[r²SCAN+U] VP2O6 (C2/c, monoclinic): maximum local magnetic moment = 2.25 μ_B, magnetisation μ0M = 0.00 T, energy by which FM order is favored over the best competing order = -28 meV per magnetic atom
[r²SCAN+rVV10] KHf12B16Bi7 (R3m, rhombohedral): bulk modulus K = 63 GPa
[PBEsol] Hf2TaWC4 (P63/mmc, hexagonal): E_form = -0.73 eV atom⁻¹
[r2SCAN] wurtzite MgTe: crystallographic density Dx = 3.73 g cm⁻³, energy relative to competing phases = -526 meV per atom, cohesive energy (E_coh) = 3.05 eV atom⁻¹; vs experiment: density = 3.85 g/cm³ (wurtzite); MgTe (phase not stated): cohesive energy = 132 kcal/mol, or 2.86 eV per atom (four-coordinate structure)
[r2SCAN] HfNbSi2SbS (P4/nmm, tetragonal): V/N = 17.5 Å³ per atom
[r2SCAN] Sr6ZrO8 (Fm-3m, cubic): bulk modulus K = 93 GPa
[PBEsol] Ti3Al7 (C2/m): bulk modulus K = 113 GPa
[r2SCAN] Cu2Hg2Zn (I4/mmm, tetragonal): theoretical E_gap = 0.00 eV
[PBEsol] Rh3In5SiTe (Fmm2, orthorhombic), (101) surface plane: surface energy = 1.00 J m-2
[PBEsol] CoSc5Se5 (C2/m, monoclinic): shear modulus G = 32 GPa, Young's modulus = 84 GPa
[r²SCAN+rVV10] Li3NbS4 (I-42m, tetragonal), (101) surface plane: surface energy = 0.46 J m-2
[r2SCAN] Ho3CoI3 (P21/m, monoclinic) (remark: 4f moments left out): net spin moment = 0.00 μ_B/atom
[r2SCAN] PbCdO3·H2O (Amm2, orthorhombic): E_form = -1.07 eV atom⁻¹
[r2SCAN] Lu27In7ZrN35 (R3): crystallographic density Dx = 11.05 g cm⁻³, energy relative to competing phases = 41 meV per atom
[HSE06] SbO2(OH)·H2O (P21, monoclinic): theoretical E_gap = 4.32 eV
[LDA] Ba23Sr6ZnO30 (P1), compare: mixture: LDA equilibrium volume = 19.15 Å³ per atom, E_form calculated within the LDA = -2.817 eV atom⁻¹